[PBEsol+DMFT] Ag-Co compound Ag4Co (space group #72): maximum PM-phase persistent d-shell moment = 1.417 Bohr magnetons, max. d-shell μ_inst = 1.748 Bohr magnetons, quasiparticle mass renormalization = 5.233
[PBEsol+DMFT] Co5Cu3 (space group R-3m), +2.25% biaxial strain in the (0001) plane, other dimensions held: maximum PM-phase persistent d-shell moment = 1.165 Bohr magnetons, max. d-shell μ_inst = 1.695 Bohr magnetons, quasiparticle mass renormalization = 2.896
[PBEsol+DMFT] rubidium chromium selenide RbCrSe2 (space group #15): maximum PM-phase persistent d-shell moment = 2.233 Bohr magnetons, max. d-shell μ_inst = 2.842 Bohr magnetons
[PBEsol+DMFT] lutetium nickelate (space group #62), [010], [100] shear strain component = +6.75%: maximum PM-phase persistent d-shell moment = 0.724 Bohr magnetons, max. d-shell μ_inst = 1.406 Bohr magnetons, quasiparticle mass renormalization = 3.000